RPBE//r2SCAN+rVV10 run on HfN(100) + 4.9 F/nm² (adsorbed on the bare surface), removal of one surface atom as HfF4(g), periodic surface cell, 0.81 nm² in area (remark: not checked against measurements; an upper bound; r2SCAN+rVV10's magnetism here may be an artefact) finished: removal energy (at the easiest site found, with any ligands taken from the surface) = 4.19 eV
HSE06 hybrid DFT run on luzonite Ga3AlAs4 (P-43m), Mo on Al's site, an ordered alloy (remark: less sure for a partly filled d or f shell) finished: transition level above valence band (+1/0) = 0.89 eV, transition level below conduction band (+1/0) = 0.78 eV, transition level above valence band (0/-1) = 1.35 eV, transition level below conduction band (0/-1) = 0.32 eV
one-shot HSE06 on r2SCAN+rVV10 orbitals and geometries run on m-HfO₂ (-111) slab in vacuum (P21/c, 6 cation layers), 2×1 surface cell, unpassivated surfaces, 2 La_Hf and 1 V_O per 87 Å² supercell, dopants in the central layers of the slab (remark: not checked against measurements) finished: solution energy (taking up hexagonal La2O3 and giving off monoclinic HfO2) = 1.177 eV per La
r2SCAN+rVV10 run on wurtzite AlN alloyed with Zn and Si at 16.7% and 16.7% of the cation sites, respectively, (0001) film, +2% biaxial strain, Al₃₂Zn₈Si₈N₄₈ SQS cell, homogeneous polarization switching via the h-BN-like structure finished: volume per cation site (at the transition state) = 19.10 Å³, c/a ratio (at the transition state) = 1.398, calculated band gap (at the transition state) = 2.87 eV
PBEsol on r2SCAN+rVV10 geometries run on free-standing (101) slab of tetragonal (P42/nmc) HfO₂ with 6 cation layers, indexed on a 3.6 × 3.6 × 5.2 Å cell, with 2 H2O taken up on each face, doped with 1 Ti for Hf per 45 Å² cell, dopants in the outermost cation layer at the face with the lower vacuum level before doping (remark: the same calculation in r2SCAN+rVV10 missed its lab check; includes the doped film's leaving its phase) finished: segregation energy from the film's middle (negative if favorable) = -0.432 eV per Ti
r2SCAN on PBEsol geometries run on hexagonal Zr₄Al₃ (No. 191), Zr randomly substituted for Al, Al-site fraction 14%, overall site fraction 6.2/100 finished: density of states at the Fermi level = 0.71 states/(eV atom)
r2SCAN ΔSCF on r2SCAN+rVV10 geometries run on Ru(0001) fully covered with fcc-site H, N atom (in C12H31MoN4, which has no bond to the surface; bonded to H, 2 C and Mo) of reacted Mo(NtBu)2(NMe2)2 (turned into C12H31MoN4 (with H from the slab, with no bond to the surface)), θ = 0.63 nm⁻² (remark: not checked against measurements; other products may be lower) finished: initial-state part of the N 1s shift (relative to N bonded to 2 C and Mo in gaseous Mo(NtBu)2(NMe2)2, after adding the adsorbate-free surface's work function) = 3.83 eV
r2SCAN meta-GGA run on non-crystalline In–Ga–Zn oxide with [In]:[Ga]:[Zn] = 3:1:1, Zn atom (with a share of the trapped electrons; neighbours O at 1.96 and 2.06 Å; nearest metal Zn at 2.51 Å; 1.87 Å from the defect) at an O vacancy with one H 2.1 Å away (charge -1; as H on metal; the missing O was bonded to 1 In and 3 Zn; the metals nearest to the vacant site are Zn at 1.6 Å, Zn at 1.9 Å, In at 2.0 Å, Zn at 2.7 Å and Zn at 3.3 Å) (remark: a learned potential made the glass; it may ionize in a larger cell; metals trap two of the electrons, and in HSE06 such forms are almost never as stable as charge +1) finished: gain of s electrons in the atom's sphere (relative to the same atom without the defect) = 0.15
rev-vdW-DF2 run on β-Si₃N₄(0001) functionalized with NH₂ at 6.0/nm² and NH at 6.0/nm², band of the antisymmetric N-H stretch of weakly hydrogen-bonded NH2 bonded to Si (5 modes per cell) at the reacting site before the step N-MoF5* + N2H4 → N-MoF4(NHNH2)* + HF (earlier: MoF6 binds at N-H and loses F as HF; one surface proton had also moved), computational cell 1.5 nm² in area (remark: such values missed their lab check in r2SCAN+rVV10) finished: harmonic wavenumber (intensity-weighted mean) = 3502 cm-1
RPBE//rev-vdW-DF2 run on H loss from SiH₃Cl* to give SiH₂Cl* and H* on the Si-terminated (110) facet of Mo₃Si already carrying 17.7 F adatoms per nm², slab area 1.35 × 10⁻¹⁴ cm² per cell (remark: not checked against measurements; the surface itself rearranges) finished: reaction energy (each species adsorbed separately) = 2.25 eV
r2SCAN meta-GGA run on non-crystalline In–Ga–Zn oxide with [In]:[Ga]:[Zn] = 4:1:1, Ga atom (bonded to 4 O; 3.96 Å from the defect) at an O vacancy (charge 0; the missing O was bonded to 3 In; nearest metals In at 1.5 Å, In at 2.3 Å, In at 2.8 Å, In at 3.8 Å and In at 3.9 Å) (remark: such values missed their lab check; a learned potential made the glass; includes a lasting rearrangement of the glass) finished: quadrupole coupling C_Q of ⁷¹Ga = -16.5 MHz, field-gradient asymmetry η = 0.47
RPBE run on single Re adatom on the Ti(0001) surface, unreacted with the surface (remark: the same calculation in r2SCAN+rVV10 missed its lab check; the slab's magnetism may be an artefact) finished: binding energy against the free atom (positive if bound) = 5.89 eV